First-principles data

zinc-blende InP (F-43m), P on In's site next to P on In's site, charge -2, atom: P with 3 In at 2.52 to 2.53 Å, 2.2 Å from the defect by PBEsol ΔSCF on r²SCAN geometries (remark: such values missed their lab check, which had only other elements; one k-point can split like atoms by about 0.3 eV) => P 2p XPS chemical shift relative to the defect-free host -0.89 eV
zinc-blende GaP (F-43m, cubic), Sb_Ga, charge +2, atom: P with 3 Ga at 2.41 Å and 1 Sb at 2.49 Å, 2.5 Å from the defect by r²SCAN ΔSCF (remark: such values missed their lab check, which had only other elements; one k-point can split like atoms by about 0.3 eV) => P 2p XPS chemical shift relative to the defect-free host 1.22 eV, initial-state term of ΔEB(P 2p) (defective minus perfect crystal) 1.35 eV, final-state term of the P 2p CLS (referenced to the defect-free bulk) -0.13 eV
sinoite (Si2N2O), P_Si–P_Si complex, charge -2, atom: P with 1 O at 1.70 Å and 1 N at 1.83 Å, part of the defect by HSE06 ΔSCF on r²SCAN geometries (remark: such values missed their lab check, which had only other elements) => P 2p core-level shift with respect to P_Si in the +1 charge state -7.56 eV
ZrSiO4 (I41/amd), P on Si's site next to P on Si's site, charge 0, atom: P with 3 O at 1.56 to 1.59 Å and 1 Si at 2.33 Å, part of the defect by PBEsol ΔSCF on r²SCAN geometries (remark: such values missed their lab check, which had only other elements) => P 2p core-level shift with respect to P_Si in the +1 charge state -2.22 eV